| Formula | Symmetry | System | Functional | Remark | Result |
|---|---|---|---|---|---|
| Ta₈Al | I4/mmm, no. 139 | neutral Ta vacancy (V_Ta) (next to 2 Al and 12 Ta), cell size N_atoms = 27 | v2-sregTM | - | average DOS within approximately ±0.4 eV of the Fermi level 1.030 states/eV per atom |
| Sc₃Ag₄Ge₂ | P31m, no. 157 | neutral antisite Ag on the Sc sublattice (Ag_Sc), cell size N_atoms = 27 | HSE06 | - | average DOS within approximately ±0.4 eV of the Fermi level 0.370 states/eV per atom |
| Nb₂AsP | Cm, no. 8 | substitutional Hf on the Nb site (Hf_Nb) (site 3 of 6), 5.56% Hf-doped | optB88-vdW | doubtful: the k-mesh, or the interpolation on it, may be too coarse | average DOS within approximately ±0.4 eV of the Fermi level 0.387 states/eV per atom |
| Pd₂Ge₃ | Pnma, no. 62 | - | r2SCAN+SOC | - | average DOS within approximately ±0.4 eV of the Fermi level 0.235 states/eV per atom |
| Ti₃VPd₈ | C2/m, no. 12 | - | PBEsol | doubtful: it relaxed to a cell whose proportions differ from the given one's by over 8% | average DOS within approximately ±0.4 eV of the Fermi level 0.763 states/eV per atom; spin polarisation near the Fermi level 0.47 %; maximum zone-centre phonon frequency ω_max of the modelled cell 278.3 cm^-1; largest on-site spin moment 0.840 Bohr magnetons; energy relative to the composition-weighted average of VPd₂ and TiPd₂ in their Immm forms 5.030 meV/atom |
| CaLaPd₅P₂ | P4/mmm, no. 123 | substitutional Y on the La site (Y_La), site fraction 1/4 | r2SCAN+SOC | - | average DOS within approximately ±0.4 eV of the Fermi level 0.229 states/eV per atom |
| Zr6BI12 | R-3 | neutral B interstitial, 38-atom cell | HSE06 | - | average DOS within approximately ±0.4 eV of the Fermi level 0.204 states/eV per atom |
| gamma-titanium monoaluminide | - | - | r2SCAN | - | average DOS within approximately ±0.4 eV of the Fermi level 0.813 states/eV per atom |